First-principles data

reaction CCCC* → 2 C2* on Si-terminated C54-TiSi2(111) / rev-vdW-DF2 (remark: this method missed its lab check; the surface itself rearranges) / activation energy from the adsorbed reactant 1.19 eV
dissociation of adsorbed SiCl2SiCl3 into adsorbed SiCl3 and SiCl2 on Si-terminated hexagonal MoSi2(10-11) / optB88-vdW//rev-vdW-DF2 (remark: the same calculation in rev-vdW-DF2 missed its lab check) / activation energy from the adsorbed reactant 0.37 eV
SiHF3* → SiHF2* + F* on Mo(111) / r2SCAN+rVV10//rev-vdW-DF2 (remark: the same calculation in rev-vdW-DF2 missed its lab check; it probably has a faster way to split; the saddle is mainly another motion than the bond's breaking) / activation energy from the adsorbed reactant 0.14 eV / saddle-point energy with respect to the gaseous reactant -0.35 eV
the reaction Ru(tmm)(CO)2* → Ru(tmm)(CO)* + CO* on Ru(0001), tmm: trimethylenemethane / RPBE//rev-vdW-DF2 (remark: the barrier may be too low, as DFT didn't follow the whole path) / activation energy from the adsorbed reactant 0.42 eV